Calculated properties

When the (001) surface of SrRuO3 in Pnma (8.3 Å film) is calculated with r²SCAN, the work function is 4.61 eV. In experiments on SrRuO3 (perovskite, Pnma), the work function is 5.2 eV.
When δ-tungsten mononitride (112̄0) in #187 (10.0 Å film) is calculated with GGA-PBE, the work function is 4.45 eV. Experimentally, WN (phase not stated) has a work function of 5 eV.
We ran DFT-LDA on VTiGe₂Si₂ (100) in #5 (6.3 Å film) and found that its work function is 4.50 eV.
When Zr₂N (001) in #136 (8.2 Å film) is calculated with GGA-PBE, the work function is 3.05 eV.